Simulation summary

Q: What does PET-OMat-S (machine-learned potential) give for Ta2W3TiC6 (P4mm)?
A: The lowest optical phonon at the zone centre (negative if imaginary) is 70.09 cm⁻¹.

Q: What does SevenNet-0 (machine-learned potential) give for Ga5Al3N4P4 (R3m)?
A: The lowest optical phonon at the zone centre (negative if imaginary) is 38.11 cm⁻¹.

Q: What does PET-MAD-S 1.6 (machine-learned potential) give for Na2ZnBr2I2 (P1) (remark: doubtful: it relaxed to a cell whose proportions differ from the given one's by over 8%)?
A: The lowest optical phonon at the zone centre (negative if imaginary) is 27.19 cm⁻¹.

Task: estimate the PET-OMat-S+D3(BJ) (machine-learned potential) result for AuGaS2 (I-42d).
Answer: lowest optical phonon at the zone centre (negative if imaginary) -31.76 cm⁻¹

Task: estimate the PET-MAD-S 1.6 (machine-learned potential) result for Rb2Ag2TiSe4 (C222).
Answer: lowest optical phonon at the zone centre (negative if imaginary) 28.15 cm⁻¹

Task: estimate the PET-OMat-S (machine-learned potential) result for IrMoO5 (Amm2).
Answer: lowest optical phonon at the zone centre (negative if imaginary) 61.87 cm⁻¹

Task: estimate the MACE-MPA-0 (machine-learned potential) result for CoPt12Li3 (P4/mmm).
Answer: lowest optical phonon at the zone centre (negative if imaginary) 47.18 cm⁻¹

Task: estimate the MACE-MPA-0 (machine-learned potential) result for Ni4Cu3 (I4/mmm).
Answer: lowest optical phonon at the zone centre (negative if imaginary) 80.68 cm⁻¹

Q: What does MACE-MPA-0 (machine-learned potential) give for YV2Co2 (I4/mmm) (remark: doubtful: it relaxed to a cell whose proportions differ from the given one's by over 8%)?
A: The lowest optical phonon at the zone centre (negative if imaginary) is 94.60 cm⁻¹.

Task: estimate the SevenNet-0 (machine-learned potential) result for Ca2CoAlO6 (C2/m).
Answer: lowest optical phonon at the zone centre (negative if imaginary) -119.2 cm⁻¹

Task: estimate the DFT (PBEsol) result for Pb3Sn2Se2Te3 (C2/m).
Answer: lowest optical phonon at the zone centre (negative if imaginary) 35.25 cm⁻¹

Q: What does MACE-MPA-0 (machine-learned potential) give for Pb3SiO (Pm-3m)?
A: The lowest optical phonon at the zone centre (negative if imaginary) is -90.06 cm⁻¹.

Task: estimate the PET-OMat-S (machine-learned potential) result for Na6CuS4 (P63mc).
Answer: lowest optical phonon at the zone centre (negative if imaginary) 61.02 cm⁻¹

Q: What does PET-MAD-S 1.6 (machine-learned potential) give for LiAg2TaSe4 (I-4)?
A: The lowest optical phonon at the zone centre (negative if imaginary) is 29.96 cm⁻¹.

Task: estimate the PET-OMat-S (machine-learned potential) result for MnCoZn2 (I4/mmm).
Answer: lowest optical phonon at the zone centre (negative if imaginary) 168.4 cm⁻¹

Q: What does PET-OMat-S (machine-learned potential) give for NbPt (Pnma)?
A: The lowest optical phonon at the zone centre (negative if imaginary) is 36.47 cm⁻¹.

Task: estimate the MACE-MPA-0 (machine-learned potential) result for Nb3SnTe6 (P6322).
Answer: lowest optical phonon at the zone centre (negative if imaginary) 22.31 cm⁻¹

Q: What does MACE-MPA-0 (machine-learned potential) give for TlNaZn3O4 (Cm)?
A: The lowest optical phonon at the zone centre (negative if imaginary) is 42.47 cm⁻¹.

Q: What does HSE06+D3 give for Cl (Cmce) (at 6 GPa)?
A: The lowest optical phonon at the zone centre (negative if imaginary) is 65.10 cm⁻¹.

Task: estimate the DFT (PBEsol) result for K2AgCl (Cmcm).
Answer: lowest optical phonon at the zone centre (negative if imaginary) 31.86 cm⁻¹

Task: estimate the PET-OMat-S (machine-learned potential) result for Ni6BBi2 (Fm-3m).
Answer: lowest optical phonon at the zone centre (negative if imaginary) 51.77 cm⁻¹

Q: What does DFT (PBEsol) give for CsTaBr6 (C2/m)?
A: The lowest optical phonon at the zone centre (negative if imaginary) is 24.25 cm⁻¹, the mean electronic relative permittivity is 3.809 and the long-wavelength refractive index (mean over directions) is 1.952.

Task: estimate the MACE-MPA-0 (machine-learned potential) result for Ag2SnSe3 (Cmc21).
Answer: lowest optical phonon at the zone centre (negative if imaginary) 24.96 cm⁻¹

Q: What does rVV10 give for CdSnS2 (Amm2)?
A: The lowest optical phonon at the zone centre (negative if imaginary) is 35.42 cm⁻¹.